Computed values

| compound | symmetry | system | functional | remark | result |
|---|---|---|---|---|---|
| Pt3TeSSe4 | P3m1 | +2% biaxial strain in the (0001) plane | MS0 | - | DOS within ~0.2 eV of E_F 0.288 states/eV per atom |
| tetragonal In2ZnLaCd | I-4m2 | - | PBEsol+D3(BJ) | - | DOS within ~0.2 eV of E_F 0.262 states/eV per atom |
| tetragonal In2Pd | I4/mcm | +1.6% (100) biaxial strain | r2SCAN+rVV10+SOC | - | DOS within ~0.2 eV of E_F 0.368 states/eV per atom |
| TaWMo2P4 | Amm2 | - | LDA | - | DOS within ~0.2 eV of E_F 0.369 states/eV per atom |
| tetragonal ZnBa | P4/mmm | constrained to the BaMg lattice | r2SCAN | - | DOS within ~0.2 eV of E_F 0.858 states/eV per atom; mean carrier speed at the Fermi energy 5.453 10⁵ m/s; isotropically averaged Drude plasma energy 4.250 eV; ħω_p,ab 4.254 eV; Drude plasma frequency for light polarized along c 4.241 eV; ρ × λ (directional average) 17.01 10⁻¹⁶ Ω m² |
| B2 GaCo | - | [001]–[110] shear strain: +4.5% | OFR2 | - | DOS within ~0.2 eV of E_F 0.673 states/eV per atom; mean carrier speed at the Fermi energy 2.594 10⁵ m/s; strain energy E_s 9.199 meV per atom; shear stress τ 5.717 GPa |
| cubic CuAg | Pm-3m | - | HSE06 | - | DOS within ~0.2 eV of E_F 0.251 states/eV per atom |
| orthorhombic CuSiSO2 | Pmc2_1 | at 1 gigapascals | r2SCAN+D3(BJ) | - | DOS within ~0.2 eV of E_F 0.297 states/eV per atom; spin polarisation near the Fermi level -72.92 % |
| trigonal Al3CuAg2 | P3m1 | - | PBEsol | - | DOS within ~0.2 eV of E_F 0.285 states/eV per atom; arithmetic mean of the Voigt and Reuss shear moduli 45.43 GPa; Young's modulus E in the Hill approximation 119.6 GPa; second-order elastic constant C11 162.2 GPa; second-order elastic constant C12 79.27 GPa; second-order elastic constant C13 70.03 GPa |
| orthorhombic Mo3Nb2Ti | Amm2 | - | r2SCAN | - | DOS within ~0.2 eV of E_F 0.959 states/eV per atom; isotropically averaged Drude plasma energy 6.213 eV; ρ × λ (directional average) 7.038 10⁻¹⁶ Ω m² |
| cubic GaCuZr6 | Pm-3 | - | WC | - | DOS within ~0.2 eV of E_F 0.907 states/eV per atom |
| tetragonal Ni2LaP2 | I4/mmm | at 7.5 gigapascals | PBEsol+SOC | - | DOS within ~0.2 eV of E_F 0.364 states/eV per atom |
| HfMoS4 | R3m | - | LDA | - | DOS within ~0.2 eV of E_F 0.227 states/eV per atom |
| tetragonal Sn2YMg | P4/mmm | - | HSEsol | doubtful: the k-mesh, or the interpolation on it, may be too coarse | DOS within ~0.2 eV of E_F 0.456 states/eV per atom; mean carrier speed at the Fermi energy 6.812 10⁵ m/s |
| LaMg2Zn2 | I4/mmm | on the lattice of SrMg2Zn2 | MS2 | - | DOS within ~0.2 eV of E_F 0.866 states/eV per atom |
| monoclinic CuMg3S3Se | Cm | - | HSE06 | - | DOS within ~0.2 eV of E_F 0.324 states/eV per atom |
| cubic CuAuYMg | F-43m | - | r2SCAN | - | DOS within ~0.2 eV of E_F 0.596 states/eV per atom; mean carrier speed at the Fermi energy 6.122 10⁵ m/s; isotropically averaged Drude plasma energy 5.880 eV; ρ × λ (directional average) 9.988 10⁻¹⁶ Ω m² |
| tetragonal Zn3AuPd2 | P4/mmm | at 10 gigapascals | LDA | - | DOS within ~0.2 eV of E_F 0.254 states/eV per atom |
| hexagonal Al2CuNi | P-6m2 | - | r2SCAN | - | DOS within ~0.2 eV of E_F 0.367 states/eV per atom; mean carrier speed at the Fermi energy 6.016 10⁵ m/s; isotropically averaged Drude plasma energy 6.125 eV; ħω_p,ab 5.425 eV; Drude plasma frequency for light polarized along c 7.327 eV; ρ × λ (directional average) 10.31 10⁻¹⁶ Ω m² |
| rhombohedral Au3Ba | R-3m | - | vdW-DF-cx | - | DOS within ~0.2 eV of E_F 0.295 states/eV per atom |
| tetragonal GaRu3 | I4/mmm | - | PBEsol+SOC | - | DOS within ~0.2 eV of E_F 1.172 states/eV per atom |
| cubic Co4MnSc | F-43m | - | HSE06 | - | DOS within ~0.2 eV of E_F 0.355 states/eV per atom; spin polarisation near the Fermi level -3.68 %; max. atomic spin moment m_s 4.144 Bohr magnetons |
| Nb2Pd | I4/mcm | -0.8% biaxial strain in the (001) plane | PBEsol | - | DOS within ~0.2 eV of E_F 1.115 states/eV per atom; strain energy E_s 2.457 meV per atom; average in-plane stress (tensile positive) -3.057 GPa |
| tetragonal GaCu2Zr | P4/mmm | - | PBEsol | - | DOS within ~0.2 eV of E_F 0.833 states/eV per atom; mean carrier speed at the Fermi energy 3.759 10⁵ m/s; arithmetic mean of the Voigt and Reuss shear moduli 46.22 GPa; Young's modulus E in the Hill approximation 124.0 GPa; second-order elastic constant C11 172.0 GPa; second-order elastic constant C12 112.6 GPa |
| cubic CuAgSb | F-43m | -3% (001) biaxial strain | LAK | - | DOS within ~0.2 eV of E_F 0.368 states/eV per atom; mean carrier speed at the Fermi energy 9.044 10⁵ m/s; average in-plane stress (tensile positive) -2.292 GPa |
| rhombohedral IrCoSi4 | R-3m | - | r2SCAN+SOC | - | DOS within ~0.2 eV of E_F 0.300 states/eV per atom |
| orthorhombic GaY3Se2 | Immm | +1% (001) biaxial strain | HSE03 | - | DOS within ~0.2 eV of E_F 0.177 states/eV per atom; strain energy E_s 2.019 meV per atom; average in-plane stress (tensile positive) 1.323 GPa |
| hexagonal Sn2Cu2Ni | P-6m2 | [1-100]–[0001] shear strain: +3.6% | LDA | - | DOS within ~0.2 eV of E_F 0.289 states/eV per atom; strain energy E_s 3.512 meV per atom; shear stress τ 1.922 GPa |
| tetragonal Pt3Ir5 | P4/mmm | constrained to the Ir5Rh3 lattice | LDA | - | DOS within ~0.2 eV of E_F 1.197 states/eV per atom |
| monoclinic WVGe2Si2 | C2/m | constrained to the TaWGe2Si2 lattice | HSE06 | - | DOS within ~0.2 eV of E_F 0.298 states/eV per atom |
| hexagonal Ga3Zn | P-6m2 | constrained to the ZnAl3 lattice | BEEF-vdW | - | DOS within ~0.2 eV of E_F 0.355 states/eV per atom; mean carrier speed at the Fermi energy 11.91 10⁵ m/s; isotropically averaged Drude plasma energy 11.80 eV; ħω_p,ab 12.34 eV; Drude plasma frequency for light polarized along c 10.65 eV; ρ × λ (directional average) 5.732 10⁻¹⁶ Ω m² |
| hexagonal Al2B | P6_3/mmc | - | SCAN+rVV10 | doubtful | DOS within ~0.2 eV of E_F 0.373 states/eV per atom |